DFT-r2SCAN gives the (111) surface plane of Ni3FeSi8 in Pm-3m an adsorption energy of whole H2O in r2SCAN of -0.25 eV. DFT-r2SCAN predicts that the (001) surface plane of Au2RuReNb2 in P4mm has an adsorption energy of whole H2O in r2SCAN of -0.32 eV. DFT-r2SCAN predicts that the (0001) surface plane of Au2WTa2C2 in R3m has an adsorption energy of whole H2O in r2SCAN of -0.31 eV. DFT-r2SCAN gives the (010) surface of Cr7Nb5O24 in Cmm2 an adsorption energy of whole H2O in r2SCAN of -1.30 eV. DFT-r2SCAN gives the (001) surface of Hf2TiTa5Au2 in Pmma an adsorption energy of whole H2O in r2SCAN of -0.30 eV. DFT-r2SCAN predicts that the (011) surface plane of In14MnMgLiAs16 in C2 has an adsorption energy of whole H2O in r2SCAN of -1.01 eV. DFT-r2SCAN predicts that the (010) surface of Co2MnN3 in Imm2 has an adsorption energy of whole H2O in r2SCAN of -0.95 eV. DFT-r2SCAN gives the (031) surface plane of MoCo2N3 in Imm2 an adsorption energy of whole H2O in r2SCAN of -0.32 eV.